At the r2SCAN level, Zr at the Σ3 (112)[1-10] symmetric tilt grain boundary in bcc W (substituting on the most open W site, one solute atom per 0.74 nm²) (remark: this method missed its lab check) shows a segregation energy relative to a substitutional site in bulk W (negative = favorable segregation) of -0.07 eV. At the PBEsol level, interfacial Zn at coincident W(001)/TiN(001) (one solute per 0.80 nm² of interface, lattice-matched at 8:9 surface cells with a 45° twist, mismatch strain of -0.2% and -0.2% taken up by TiN) (remark: not checked against measurements; an idealized interface, with no sites tried inside the TiN) shows a solute binding energy at the most stable site relative to a substitutional site in bulk W, negative if bound of -1.81 eV.